an extra Co atom in organosilicate glass (SiCOH) with two methyl groups to three Si, charge -1, mean over cells' lowest sites
functional: r2SCAN
remark: this method missed its lab check; the glass is a bond-switching model
distance from Co to its nearest neighbor: 1.65 Å